## glassy InGaZnO4, O atom (neighbours Zn at 1.96 Å (which has 4 O), In at 2.10 Å (6 O), In at 2.11 Å (6 O), Zn at 2.25 Å (5 O)), defect-free, melt-quenched sample 8, broadened by 1 eV, energy scale aligned to the experimental peak of ZnO
LAK with a full core hole on r2SCAN geometries results
remark: such values missed their lab check; a learned potential made the glass
onset energy of the oxygen K-edge NEXAFS spectrum at the 0.25 Mb level: 531.47 eV
intensity-weighted mean energy of the O K-edge absorption (528–548 eV): 538.76 eV
O K-edge XAS peak position (1st of 4 peaks): 533.4 eV
energy of the 2nd of 4 peaks in the O K-edge XANES: 538.5 eV
O K-edge absorption peak energy (3rd of 4 peaks): 541.7 eV
oxygen K-edge absorption peak energy (4th of 4 peaks): 546.3 eV